Computed values

V_Si near the nitrided SiO$_{2}$/4H-SiC interface on the polar faces, 3.2 Å into the 4H-SiC from interface 1, the Si face, (0001), of 4H-SiC against nitrided SiO2, at a site bonded to 4 C; HSE06 (remark: one site in one model; the defect moves or rebonds away from this site; its rebonding leaves an atom further out short of a bond; a broken-symmetry spin state; this method missed its lab check); trap energy E$_{T}$ − E$_{V}$ for the +1/0 transition, with E$_{V}$ of 4H-SiC: 1.80 eV; depth of the +1/0 charge transition level below the conduction band edge of 4H-SiC: 1.33 eV; thermodynamic charge-state transition energy (+1/0) measured from the valence band top of amorphous SiO$_{2}$: 4.32 eV; E$_{c}$ − E(+1/0), amorphous SiO$_{2}$: 3.15 eV